First-principles data

La₂CuN₂ [I4/mmm, tetragonal]
functional: r2SCAN
nearest-neighbour Cu–N distance: 1.88 Å
nearest-neighbour La–N distance: 2.38 Å

Sr2Pt2In [Immm]
functional: r2SCAN
reflection dip wavelength λ_dip: 460 nm
reflectivity at the dip: 37 %

CaZnOSe [Cmc2₁, orthorhombic]
functional: r2SCAN
G: 34.0 GPa
elastic modulus (E): 87.7 GPa
Poisson ratio (ν): 0.29
ρ: 4.38 g/cm³
modulus of hydrostatic compression: 69.1 GPa
universal anisotropic index: 0.39

TlSc(SO₄)₂ [P3̄m1, trigonal]
functional: r2SCAN
electric field gradient Vzz at Tl: 1.62 ×10²¹ V/m²
Tl-site field-gradient asymmetry parameter: 0.00
electric field gradient Vzz at Sc: 0.21 ×10²¹ V/m²
Sc-site field-gradient asymmetry parameter: 0.00
size of the Sc NMR quadrupolar coupling CQ: 1.14 MHz
highest nuclear quadrupole resonance frequency of scandium: 0.243 MHz

Y₃RhAg₂In₃ [P6̄2m, hexagonal]
functional: r2SCAN
volume: 22.5 Å3/atom

Cs₂TlVI₆ [C2/m, monoclinic]
functional: r2SCAN+U+rVV10 shifted to the HSE06 gap
refractive index at 589 nm for light polarized almost perpendicular to the bc plane: 2.21
index of refraction at 589 nm for light polarized 5° from the c-axis: 2.36
refractive index along the b axis at 589 nm: 2.36

Sr₃WN₄ [Pbca, orthorhombic]
functional: r2SCAN
energy above hull (E_hull): 0.0 meV/atom
atomisation energy per atom: 5.24 eV per atom
ρ: 5.61 g/cm³
formation energy with SOC: -1.175 eV per atom

Y₂IrAgGa₄ [Amm2, orthorhombic]
functional: r2SCAN
volume-normalized absorption cross section of a small nanosphere in water (400–700 nm): 15 μm²/μm³
volume-normalized absorption cross section of a small nanosphere in water (700–1350 nm): 5.6 μm²/μm³

C26H28CoN4O12 [P-1]
functional: r2SCAN+rVV10
μ_0M_s: 0.052 T

MoPt12Al3 [P4/mmm]
functional: r2SCAN
mean combined spin moment of each Mo atom and the polarization it induces: 0.68 μ_B

Sr₃In₄Sn₂ [C2/m, monoclinic]
functional: r2SCAN
elastic tensor component C46: -0.2 GPa

La₂Ag₂Ga₃ [C2/m, monoclinic]
functional: r2SCAN
g(EF): 0.57 per eV per atom

NbAuGa₂ [P4/mmm, tetragonal]
functional: r2SCAN
formation enthalpy: -0.30 eV per atom

K₂ScCrS₄ [P2/m, monoclinic]
functional: r2SCAN
conduction-band density-of-states effective mass: 2.0 m₀
NC (300 K): 7.3e+19 per cm³
energy separation to the next conduction band of the same spin: 0.23 eV
hole eff. mass: 1.3 m₀
density of states effective mass of holes: 2.0 m₀
effective valence band density of states (300 K): 6.8e+19 per cm³

MnSe [R3̄m, rhombohedral]
functional: r2SCAN shifted to the HSE06 gap
theoretical E_onset − Eg: 0.70 eV
absorption threshold for vertical transitions at α = 10 μm⁻¹: 2.99 eV
linear absorption coefficient (direct transitions, 589 nm): 0.00 per μm
limiting efficiency of a 0.5-micrometre-thick solar cell based on the direct absorption spectrum: 4.7 %

BaPdAg2 [Cmcm]
functional: r2SCAN
g(EF): 0.33 per eV per atom

Ag₈Au₂Sn [C2/m, monoclinic]
functional: r2SCAN
G: 25.0 GPa
elastic modulus (E): 69.5 GPa
Poisson ratio (ν): 0.39
ρ: 11.6 g/cm³
modulus of hydrostatic compression: 104 GPa
universal anisotropic index: 1.5

Y₂PdCu [P2₁/m, monoclinic]
functional: r2SCAN
average Y Bader charge: 1.58 e
average Pd Bader charge: -1.86 e
average Cu Bader charge: -1.30 e

Sr₇EuIr₂O₁₂ [R32, rhombohedral]
functional: r2SCAN
Eu magnetic moment: 6.16 μ_B
Ir magnetic moment: 0.15 μ_B

Nb₆C₃N [R3, rhombohedral]
functional: r2SCAN
elastic tensor component C11: 447 GPa
elastic tensor component C12: 166 GPa
elastic tensor component C13: 197 GPa
elastic tensor component C33: 434 GPa
elastic tensor component C44: 108 GPa
elastic tensor component C14: -16.4 GPa

MnZnSb [P21/m]
functional: r2SCAN
magnitude of ms(Mn) with SOC: 3.66 μ_B

Pd₂Pt₄Cu [C2/m, monoclinic]
functional: r2SCAN
elastic tensor component C11: 314 GPa
elastic tensor component C12: 210 GPa
elastic tensor component C13: 170 GPa
elastic tensor component C22: 289 GPa
elastic tensor component C23: 195 GPa
elastic tensor component C33: 321 GPa

Ac2MnN4 [P21/m]
functional: r2SCAN
density of states at the Fermi level with spin-orbit coupling: 0.35 per eV per atom

Ba2ErRuO6 [Fm-3m]
functional: r2SCAN
electron occupation of the 2p subshell per oxygen atom: 5.0
occupied O 2p band centre relative to the VBM: -2.57 eV

CuIn₃Sn [C2/m, monoclinic]
functional: r2SCAN
average Bader volume of Cu: 15.4 Å3
average Bader volume of In: 25.4 Å3
average Bader volume of Sn: 25.5 Å3

La₂PtGe [P2₁/m, monoclinic]
functional: r2SCAN
electron occupation of the 5d subshell per lanthanum atom: 2.0
centroid of the occupied La 5d PDOS (EF = 0): -2.31 eV
electron occupation of the 4f subshell per lanthanum atom: 0.2
centroid of the occupied La 4f PDOS (EF = 0): -1.76 eV
electron occupation of the 5d subshell per platinum atom: 8.9
centroid of the occupied Pt 5d PDOS (EF = 0): -3.37 eV

Cu5Te2Se2 [C2/m]
functional: r2SCAN
electron occupation of the 3d subshell per copper atom: 9.7
centroid of the occupied Cu 3d PDOS (EF = 0): -2.64 eV
electron occupation of the 5s subshell per tellurium atom: 1.9
centroid of the occupied Te 5s PDOS (EF = 0): -11.46 eV
electron occupation of the 5p subshell per tellurium atom: 4.5
centroid of the occupied Te 5p PDOS (EF = 0): -3.05 eV

CeMnAl₂ [Cmcm, orthorhombic]
functional: r2SCAN
resistivity × MFP, worst axis: 110 ×10⁻¹⁶ Ω m²

PuBrCl [P3m1, trigonal]
functional: r2SCAN+rVV10
mean imaginary dielectric constant ε₂ due to interband transitions at wavelengths of 800 to 2500 nm: 12

Ti₅MoFe₄ [P4/mmm, tetragonal]
functional: r2SCAN
Drude plasma frequency: 4.12 eV
Fermi-surface rms average of vF: 4.45 ×10⁵ m/s
electrical resistivity times electron MFP: 13.8 ×10⁻¹⁶ Ω m²
smallest principal plasma frequency: 2.67 eV
maximum plasma energy ħω_p: 4.68 eV
resistivity scaling figure of merit ρλ for the best axis: 10.6 ×10⁻¹⁶ Ω m²

Ta₂WSeS₅ [Cm, monoclinic]
functional: r2SCAN+rVV10
elastic tensor component C46: 3.4 GPa

CaLaMg2Ni [P4/mmm]
functional: r2SCAN
remark: metallic, and in good metals electrons carry most of the heat
K/μ: 1.71
longitudinal sound velocity: 4.54 km/s
vt: 2.60 km/s
mean sound velocity vm: 2.89 km/s
Debye temperature: 286 K
κph,min: 0.60 W/(m K)